DFT results

| Compound | System | Method | Remark | Result |
|---|---|---|---|---|
| hexagonal BN | (Be_{B} + O_{N}) complex, at the measured lattice, charge 0, atom: B with 2 N at 1.42 to 1.43 Å and 1 O at 1.44 Å, 1.4 Å from the defect | r2SCAN | - | QTAIM atomic charge of B in the ground state 2.25 e; Bader charge difference Δq of B (defective minus pristine crystal) 0.03 e |
| AlN(0001) with 0.75 ML OH and 0.25 ML H2O together capping every top Al atom | B atom (bonded to 3 Cl, and to O of the surface) of intact adsorbed BCl3, θ = 1.00 nm⁻² | r2SCAN on r2SCAN+rVV10 geometries | the slab has an unscreened polarization field; the surface is metastable, as it has a lower form; a bond of the surface opens | atoms-in-molecules (AIM) charge on B in the ground state 2.14 e; Bader charge of B with the core hole (hole charge included) 1.15 e; extra electrons in the adsorbate's Bader volumes with the core hole relative to the ground state (overestimate of charge transfer) 0.45 |